* a free-standing (211) film of 5 cation layers cut from antipolar orthorhombic (Pbca) HfO2, indexed on a 10.0 × 5.2 × 5.0 Å cell, bare: r²SCAN+rVV10 (remark: not checked against measurements; the k-mesh can miss a band edge) electron affinity (from the bulk band edge, mean of both faces) 2.74 eV
* vacuum-separated Hf₀.₅Zr₀.₅O₂ (100) slab containing 6 cation layers and constructed from the monoclinic structure (space group P21/c), alternating planes of hafnium and zirconium, uptake of 1 HF per 27 Å² cell on each face: r²SCAN+rVV10 (remark: not checked against measurements; sensitive to the arrangement of H; the k-mesh can miss a band edge) electron affinity (from the bulk band edge, mean of both faces) 4.02 eV
* vacuum-separated ZrO₂ (001) slab containing 6 cation layers and constructed from the monoclinic structure (space group P21/c), 4 H₂O(ads) per side per cell, cell area 27 Å²: HSE06 on r²SCAN+rVV10 geometries (remark: not checked against measurements; some molecules are loosely bound and turn easily; sensitive to the arrangement of H; the k-mesh can miss a band edge) electron affinity (from the bulk band edge, mean of both faces) 2.33 eV
* substrate-free ultrathin film of anatase-type TiO₂ (parent space group I41/amd, (110) orientation, 10 cation layers), without adsorbed species: r²SCAN+rVV10 (remark: not checked against measurements; the k-mesh can miss a band edge) electron affinity (from the bulk band edge, mean of both faces) 4.74 eV
* unsupported (0001) slab of corundum-type α-Al₂O₃ (space group R-3c) containing 8 cation layers, top and bottom surfaces each with 1 × (3 O removed, 2 N put in their place) per 20 Å² in-plane cell, indices in the 4.8 × 4.8 × 13.0 Å basis: one-shot HSE06 on r²SCAN+rVV10 orbitals and geometries (remark: not checked against measurements; it may have no barrier to the lower form; only metastable; the k-mesh can miss a band edge) electron affinity (from the bulk band edge, face with the higher vacuum level) 1.47 eV, electron affinity (from the bulk band edge, face with the lower vacuum level) 0.26 eV